crystal  system  method  remark  lg(k_forward/s⁻¹) at 250 °C
aminated monoclinic HfO2(001), with 3.8 bridging NH2 and 3.8 bridging OH per nm²  reaction C4H9S* → C4H8 + S* + H* at a full inhibitor layer of butanethiol (bound by BuSH + NH2* → C4H9S* + NH3; 3.8 per nm²), 1.06 nm² cell  transition-state theory on rev-vdW-DF2//r²SCAN+rVV10  r2SCAN+rVV10 missed its lab check on layers' densities and losses; a higher saddle may lie on the way; other bonds change too; the slab has a lower form; with estimated vibrations  -12.7